First-principles data

With PBE+D3(BJ), we obtain for Bi8Te5Se (P2/m) an average distance between Te and its 3 nearest neighbours of 3.103 Å and an average distance between Se and its 3 nearest neighbours of 3.115 Å.

With r²SCAN+D3(BJ), we obtain for Ga4TeSe3 (Cm) an average distance between Te and its 3 nearest neighbours of 2.620 Å.

Calculations on MoW3S4Te4 (Pm) with r²SCAN+D3(BJ) yield an average distance between Te and its 3 nearest neighbours of 2.707 Å.

With PBE+D3(BJ), we obtain for Mo4S5Te3 (Pm) an average distance between Te and its 3 nearest neighbours of 2.699 Å.